Calculations on amorphous Si20As45Te35 (at.%) with r²SCAN with HSE06's shift (remark: a learned potential made the glass; this method failed a lab check: Tauc gap, between like materials) yield a theoretical Eg (Tauc) of 0.945 eV.

Calculations on amorphous (SnO2)0.624(In2O3)0.156(SiO2)0.22 with r²SCAN with HSE06's shift (remark: a learned potential made the glass) yield a theoretical Eg (Tauc) of 2.61 eV and a n (λ = 633 nm) of 1.981.

With r²SCAN with HSE06's shift, we obtain for amorphous (Nb2O5)0.474(La2O3)0.281(SiO2)0.246 (remark: a learned potential made the glass) a theoretical Eg (Tauc) of 4.53 eV and a n (λ = 633 nm) of 2.039.

With r²SCAN with HSE06's shift, we obtain for amorphous (La2O3)0.333(GeO2)0.341(Nb2O5)0.148(TiO2)0.178 (remark: a learned potential made the glass) a theoretical Eg (Tauc) of 4.58 eV and a n (λ = 633 nm) of 2.037.

Calculations on amorphous (Ta2O5)0.653(HfO2)0.347 with r²SCAN with HSE06's shift (remark: a learned potential made the glass) yield a theoretical Eg (Tauc) of 4.72 eV and a n (λ = 633 nm) of 2.091.

Calculations on amorphous Ta59Y35Ti6 oxide with r²SCAN with HSE06's shift (remark: a learned potential made the glass) yield a theoretical Eg (Tauc) of 4.70 eV and a n (λ = 633 nm) of 2.093.

Calculations on amorphous HfO2–ZrO2 (94 mol% HfO2, 6 mol% ZrO2) with r²SCAN with HSE06's shift (remark: a learned potential made the glass) yield a theoretical Eg (Tauc) of 5.35 eV and a n (λ = 633 nm) of 2.106.

Calculations on amorphous Hf71Al19Zr10 oxynitride with 26% N with r²SCAN with HSE06's shift (remark: a learned potential made the glass) yield a theoretical Eg (Tauc) of 3.73 eV and a n (λ = 633 nm) of 2.246.

With r²SCAN with HSE06's shift, we obtain for amorphous Ge15Te29Se16S40 (at.%) (remark: a learned potential made the glass; this method failed a lab check: Tauc gap, between like materials) a theoretical Eg (Tauc) of 1.25 eV.

With r²SCAN with HSE06's shift, we obtain for amorphous Ge21As9Te9Se61 (at.%) (remark: a learned potential made the glass; this method failed a lab check: Tauc gap, between like materials) a theoretical Eg (Tauc) of 1.52 eV.

Calculations on amorphous (SiO2)0.659(TiO2)0.259(Li2O)0.081 with r²SCAN with HSE06's shift (remark: a learned potential made the glass) yield a theoretical Eg (Tauc) of 4.80 eV and a n (λ = 633 nm) of 1.669.

Calculations on amorphous As24Sb38Se33S5 (at.%) with r²SCAN with HSE06's shift (remark: a learned potential made the glass; this method failed a lab check: Tauc gap, between like materials) yield a theoretical Eg (Tauc) of 0.916 eV.